NbSeS (space group P63mc, no. 186) by optB86b-vdW => volume 20.3 Å³ per atom
PrNbO4 (space group C2/c) by GGA-PBEsol => volume 13.4 Å³ per atom
U3Sb2N2 (space group I4/mmm) by GGA-PBE => density 11.26 g/cm³, energy above competing phases 21 meV/atom, cohesive energy 5.86 eV/atom, states at Fermi level 1.38 per eV per atom
strontium selenogallate (space group Cccm, no. 66) by GGA-PBE => magnetic moment 0.00 μB per atom